Computed values

Calculations on ScBr3* on Al/Sc-terminated Al3Sc(111) precovered with 5.2 C2H5/nm² (1.16 nm² cell) with rev-vdW-DF2 yield a maximum Sc-Br bond length within the adsorbate of 2.48 Å.